| Compound | Space group | Theory | Unscreened plasma frequency [eV] | Root-mean-square Fermi velocity [×10⁵ m/s] | Figure of merit ρ0λ [×10⁻¹⁶ Ω m²] | Minimum plasma frequency [eV] | Largest principal value of ωp [eV] | Electrical resistivity times electron mean free path (ρ·λ) for transport along the best axis [×10⁻¹⁶ Ω m²] |
|---|---|---|---|---|---|---|---|---|
| Ni1 Ti2 Zn1 | P4/mmm | DFT-r2SCAN | 2.76 | 3.04 | 21.0 | 1.37 | 3.24 | 15.5 |